First-principles data

Formula	Symmetry	System	Functional	Remark	Result
SrMnF4	#88	(112) surface, terminated by F over 2 F	r2SCAN+U	-	shift of the outer F atoms toward the vacuum, relative to the slab midplane -0.47 Å
Zn2Fe(PO4)2·4H2O	#14	(10-1) surface, terminated by H over a half layer of H and H	r2SCAN+U	-	energy of occupied surface states above the valence band maximum 0.27 eV; azimuthally averaged tensile surface stress 0.1 N/m
monoclinic ZrO2	#14	Ga_{Zr}-Sr_{Zr} pair	DFT-r2SCAN	the host may rearrange around Ga_Zr–Sr_Zr(-1)	transition level (3-/-) above E_v 1.16 eV
MgCd3O4	P-43m	Cd vacancy	r2SCAN with HSE06 band edges	-	double acceptor level (2-/-) above E_v 1.59 eV; double acceptor level (2-/-) below E_c 0.24 eV
B-Ta2O5	#15	point defect In_{Ta}	r2SCAN with HSE06 band edges	further charges may be stable	zero-phonon line for electron capture in charge state -1 3.43 eV; reorganization energy for electron capture by the q = -1 defect 1.44 eV; average phonon energy ⟨ħω⟩ for electron trapping at a defect of charge -1 53 meV; lower bound on the Huang–Rhys factor S for electron capture in charge state -1 27.3; classical ΔE_b for nonradiative electron capture at charge -1 0.69 eV; PL band maximum ħω_max for radiative capture of a CBM electron in charge state -1 1.99 eV
ordered Rb0.5Na3.5CoO3	#12	(001) surface, terminated by a half layer of Rb over NaO, from the bulk band edges	DFT-HSE06	-	electron affinity 0.2 eV
ScPdGe	P-62m	neutral Pd vacancy, Pd-rich	DFT-r2SCAN	-	defect formation enthalpy ΔH_f 2.1 eV
CuGa0.25B0.75S2	I-42d	random alloy	DFT-r2SCAN	-	cell volume per atom 15 A^3/atom
γ-GaSe	-	point defect H_{i}	r2SCAN+rVV10 with HSE06 band edges	-	transition level (-/+) above E_v 0.71 eV; transition level (-/+) below E_c 1.13 eV
NbSeCl3	#13	point defect Br_{Cl}, Wyckoff site 4g, x = 0.36, y = 0.29, z = 0.07, growth conditions minimizing the defect's E_form	r2SCAN+rVV10 with HSE06 band edges	-	energy of defect formation with the Fermi level at the gap centre 0.41 eV
AgZn2GaO4	#121	(110) surface, terminated by AgGaO2 over O, from the bulk band edges	DFT-r2SCAN	-	IP 5.6 eV
C8H6Br2CdN4	#63	(110) surface, terminated by H over CN (out of CNBr2) and 2 N, from the bulk band edges	r2SCAN+rVV10	-	IP 6.6 eV
ordered ZnSn0.5Si0.5N2	#31	point defect V_{N}, crystallographic site 2a located at 0, 0.68, 0.33	DFT-HSE06	-	double donor level (+/2+) above E_v 0.09 eV; double donor level (+/2+) below E_c 2.47 eV; donor level (0/+) above E_v 2.52 eV; donor level (0/+) below E_c 0.03 eV
BaMg2Ti2O7	#44	(010) surface, terminated by O over 2 Mg, from the bulk band edges	DFT-HSE06	-	IP 6.8 eV
BiNbO4	Pnna	(121) surface, ending in O over O and 2 O, from the bulk band edges	DFT-HSE06	-	electron affinity 3.7 eV
YCu4Al8	#139	(101) surface, terminated by a half layer of Al over Al and Cu2Al2 and, on the other side, terminated by a half layer of Al over YCu2Al2	DFT-r2SCAN	-	average surface energy of the two slab faces 1.28 J/m^2; half the trace of the mean surface stress tensor (tensile positive) 1.9 N/m
bixbyite In2O3	Ia-3	Si on In's site next to a vacancy of In	DFT-r2SCAN	the host may rearrange around Si_In–v_In(+2); the host may rearrange around Si_In–v_In(+1)	double donor level (+/2+) above E_v 0.04 eV
(Fe0.75In0.25)2O3	#167	random alloy	r2SCAN+U	-	average magnitude of the local Fe spin moment (atomic spheres) 3.91 μ_B; average magnitude of the local O spin moment (atomic spheres) 0.06 μ_B
K3AlP2	#2	point defect S_{P}, 2i site at (0.41, 0.41, 0.96)	r2SCAN+rVV10 with HSE06 band edges	further charges may be stable	zero-phonon line energy E_ZPL for capture of a hole by the defect with charge 0 1.25 eV; lattice relaxation energy for hole capture by the 0 charge state 0.66 eV; average phonon energy for hole capture in charge state 0 25 meV; S (Huang–Rhys, lower bound) for h⁺ capture at q = 0 26.9; ΔE_b (classical, nonradiative hole capture, q = 0) 0.13 eV; photoluminescence peak energy for radiative recombination of a valence-band hole with the defect in charge state 0 0.59 eV
CaHg2	#191	(0001) surface, terminated by a half layer of Hg over Ca	DFT-r2SCAN	-	shift of the outer Hg atoms toward the vacuum, relative to the slab midplane -0.30 Å
ordered In0.75Al0.25Sb	#215	(110) surface, terminated by In2Sb2 over InAlSb2, from the bulk band edges	r2SCAN+rVV10	-	IP 4.8 eV
w-AlN	-	point defect C_{N}	DFT-HSE06	-	PL band width W(300 K) for electron capture by the 0 state 0.66 eV
chalcopyrite ZnSnP2	-	point defect V_{Sn}	DFT-HSE06	further charges may be stable	double donor level (+/2+) above E_v 0.14 eV; double donor level (+/2+) below E_c 1.53 eV; donor level (0/+) above E_v 0.30 eV; donor level (0/+) below E_c 1.38 eV
Cu2Ga2TeS3	C2	V on Cu's site, in the growth that favours it most	r2SCAN with HSE06 band edges	-	energy of defect formation with the Fermi level at the gap centre 1.35 eV